First-principles data

fluorinated (111) face of bixbyite-structured Y2O3 carrying 3.1 bridging fluorine atoms per square nanometer, Mo atom (in ClMoO2; bonded to 2 O and Cl, and to O of the surface) of reacted MoO2Cl2 (split into ClMoO2 (on O and Y) and Cl (on Y)), surface coverage 0.52 nm⁻² by r²SCAN ΔSCF on r²SCAN+rVV10 geometries (remark: its lab check passed, but had no case like this; its calibration, in a metal, may not carry over; other products may be lower; less sure, as electrons probably drifted into a level that the hole pulls down; functionals disagree widely; less sure for a transition metal in a compound) -> core-level Mo 3d5/2 binding energy (from the vacuum level of the adsorbate-free surface, calibrated to one measured line) 237.33 eV
uncovered (111) face of platinum, Mo atom (in C5MoO5; bonded to 4 C and O, and to 2 Pt of the surface) of reacted Mo(CO)6 (split into C5MoO5 (on Pt) and CO (on Pt)), surface coverage 0.94 nm⁻² by PBEsol ΔSCF on r²SCAN+rVV10 geometries (remark: its lab check passed, but had no case like this; its calibration, in a metal, may not carry over; other products may be lower; less sure for a transition metal in a compound) -> core-level Mo 3d5/2 binding energy (from the Fermi level, calibrated to one measured line) 227.69 eV
uncovered (110) face of molybdenum, surface Mo atom (bonded to 10 Mo, and to 2 C and Co of the adsorbate; 0.1 Å below the adsorbate-free surface's top heavy atom; one of 2 alike) beside the adsorbed product of the step CCTBA → CO* + C11H10Co2O5* (CCTBA dissociates at its Co-C bond), surface coverage 0.89 nm⁻² by RPBE ΔSCF on r²SCAN+rVV10 geometries (remark: its lab check passed, but had no case like this; the product may have lower forms) -> core-level Mo 3d5/2 binding energy (from the Fermi level, calibrated to one measured line) 227.67 eV, core-level Mo 3d5/2 binding-energy shift (relative to the substrate's own line) -0.23 eV
(111)-oriented CoSi2 with a bare surface ending in the atomic planes Si, Co, Si, Mo atom (in Cl2MoO; bonded to O and 2 Cl, and to 3 Si and 2 Co of the surface) of reacted MoOCl4 (split into Cl2MoO (on Co and Si), Cl (on Si) and Cl (on Co and Si)), surface coverage 0.91 nm⁻² by RPBE ΔSCF on r²SCAN+rVV10 geometries (remark: its lab check passed, but had no case like this; its calibration, in a metal, may not carry over; other products may be lower; less sure for a transition metal in a compound) -> core-level Mo 3d5/2 binding energy (from the Fermi level, calibrated to one measured line) 228.35 eV
AlN(0001) with three OH and one H2O per four outermost Al atoms, one on each, Mo atom (bonded to 2 O and 2 Cl, and to O of the surface) of intact adsorbed MoO2Cl2, surface coverage 1.00 nm⁻² by PBEsol ΔSCF on r²SCAN+rVV10 geometries (remark: its lab check passed, but had no case like this; the slab has an unscreened polarization field; the surface is metastable, as it has a lower form; the slab's own field lowers the top's lines by roughly 0.55 eV against the substrate's; its calibration, in a metal, may not carry over; less sure, as electrons probably drifted into a level that the hole pulls down; functionals disagree widely; less sure for a transition metal in a compound) -> core-level Mo 3d5/2 binding energy (from the vacuum level of the adsorbate-free surface, calibrated to one measured line) 237.18 eV